Calculated properties

Task: estimate the PBEsol result for Mg3Rh4Pd2Ga2Sb in I4/mmm.
Answer: magnetic moment 0.00 μB per atom